[GAM] In4Ga2PAs5 (space group P1), neutral In vacancy (site 1 of 4), 36-atom cell, from the pure elements (remark: doubtful: it includes the strain energy of another functional's geometry): formation energy = 2.10 eV
[SCAN+rVV10] Ga2AlP3 (gallium aluminum phosphide) (space group P-4m2), neutral Al-on-Ga antisite defect (site 2 of 3), 48-atom cell, from the pure elements (remark: doubtful: it includes the strain energy of another functional's geometry): formation energy = -0.59 eV
[LDA] YSc2AlC (yttrium scandium aluminum carbide) (space group P4/mmm), neutral Al self-interstitial, 30-atom cell, from the pure elements (remark: doubtful: it includes the strain energy of another functional's geometry): formation energy = 0.51 eV
[r2SCAN+rVV10] W3MoS7Se (space group Pm), neutral W-on-S antisite defect (site 5 of 7), 24-atom cell, from the pure elements: formation energy = 6.53 eV
[PET-OMat-S (machine-learned potential)] intermetallic FePd7 (space group Fm-3m), neutral Pd-on-Fe antisite defect, 32-atom cell, Fe-rich: formation energy = 0.25 eV
[r2SCAN+rVV10] intermetallic CaFe4Al8 (space group I4/mmm), neutral missing Al atom (10-fold site), 26-atom cell, from the pure elements (remark: doubtful: it includes the strain energy of another functional's geometry): formation energy = 2.56 eV
[HSE06] Sn2PtS4Se2, neutral missing S atom (site 2 of 4) in a sheet, 27-atom cell, from the pure elements: formation energy = 1.86 eV
[HSE06] Zr3S2Se3Te, neutral missing Zr atom (next to 4 S and 2 Se) in a sheet, 27-atom cell, from the pure elements: formation energy = 6.38 eV